r²SCAN+rVV10 run on HBr adsorbed on bare ZrN(100), coverage 0.73 per nm², reacted: split into Br (on Zr) and H (on Zr), 1 Br-H bond opened (remark: the program warned about an electronic state) finished: shortest Br-Zr bond length between adsorbate and surface = 2.65 angstrom, shortest H-Zr bond length between adsorbate and surface = 1.93 angstrom